Computed values

Formula, Case, Method, Remark, "log10(θ) at adsorption-desorption equilibrium for the intact molecule, 400 °C, reactions ignored"
non-crystalline SiO₂ with 4.1 surface OH groups per square nanometer, "MoO2Cl2 adsorbed on a full inhibitor layer of acetic acid (bound by AcOH + OH* → C2H3O2* + H2O; 3.4 per nm²), less one molecule per cell,, 1.45 nm² slab cell, gas phase at 10 Pa", transition-state theory on rev-vdW-DF2//r²SCAN+rVV10, not checked against measurements; one patch of a glass that a learned potential made; the slab has a lower form; with estimated vibrations, -8.8